According to r2SCAN+rVV10, TiO₂ anatase (film orientation: (101), biaxial strain: -2%, SG: C2/m) (remark: not checked against measurements) has a ⟨Ti–X⟩ bond length of 1.933 Å, a length of the shortest bond to any titanium atom of 1.896 Å, an effective coordination number (ECoN) of Ti of 5.9, a maximum titanium offset with respect to its site in the ideal structure of 0.06 Å and a maximum oxygen offset with respect to its site in the ideal structure of 0.06 Å.